Simulation summary

PET-OMAD-S (machine-learned potential) run on BiIn [P4/mmm] finished: bulk modulus = 47 GPa
MACE-MPA-0 (machine-learned potential) run on Sr2RuSnO6 [P4/mmm] (remark: not the ground state) finished: bulk modulus = 152 GPa
PBE run on Au2Se3 [Fdd2] finished: bulk modulus = 34 GPa
MACE-MPA-0 (machine-learned potential) run on InAgO [P4/mmm] finished: bulk modulus = 83 GPa